DFT results

Formula  Space group  System  Theory  Remark  Result
Ag2AuTlTiS4  P-42m  -  HSE12  -  lowest optical phonon at the zone centre (negative if imaginary) 20.71 cm⁻¹
tetragonal BaCu$_{2}$Mg$_{2}$  I4/mmm, tetragonal  +1.5% uniaxial strain along [001]  PET-OMat-S (machine-learned potential)  -  lowest optical phonon at the zone centre (negative if imaginary) 90.22 cm⁻¹
rhombohedral O$_{2}$PbV  R$\bar{3}$m, rhombohedral  -  r²SCAN+SOC  -  net magnetic moment 0.46 μB/atom
SrPt4Ag  F-43m  -  DFT-PBEsol  -  bulk modulus 162 GPa
orthorhombic S$_{2}$Sc$_{2}$Se  Immm, orthorhombic  -  rev-vdW-DF2  -  volume 22.3 Å³/atom
monoclinic AuBaNaSeTe  P2, monoclinic  -0.8% uniaxial strain along [010]  DFT-HSE06  -  calculated smallest direct gap 3.097 eV
tetragonal MoNb$_{5}$  P4/mmm, tetragonal  -  PET-MAD-S 1.6 (machine-learned potential)  -  elastic constant C44 12.33 GPa; Poisson's ratio (Hill average) 0.405; longitudinal speed of sound in a polycrystal 4.176 km/s; transverse speed of sound in a polycrystal 1.671 km/s; elastic Debye temperature 215.9 K
tetragonal BaCa$_{2}$PtSr  P4/mmm, tetragonal  -  DFT-r2SCAN  -  resistivity from phonons at 300 K (in the basal plane) 34.51 μΩ cm; resistivity from phonons at 300 K (along c) 43.61 μΩ cm; electron-phonon coupling constant λ 0.205; electrons' mean free path at 300 K 8.579 nm
tetragonal HfS$_{4}$Si  I4$_{1}$/amd, tetragonal  -  DFT-PBEsol  -  static dielectric constant 14.8
rhombohedral BaO$_{8}$Pd$_{4}$  R$\bar{3}$m, rhombohedral  on the lattice of BaNi4O8  PBEsol+DMFT  doubtful: differences from other cells or methods may come from unequal k-meshes, smearings or other settings  largest lasting moment of a d shell in the paramagnet 0.445 μB; largest instantaneous moment of a d shell 1.149 μB
orthorhombic Mo$_{7}$Nb  Cmmm, orthorhombic  -  DFT-r2SCAN  -  density of states within about 0.2 eV of the Fermi level 0.545 states/eV per atom
tetragonal ordered Cd$_{0.5}$Zn$_{0.5}$Au  P4/mmm, tetragonal  -  DFT-r2SCAN  -  resistivity times mean free path, ρλ (in the basal plane) 9.029 10⁻¹⁶ Ω m²; resistivity times mean free path, ρλ (along c) 9.047 10⁻¹⁶ Ω m²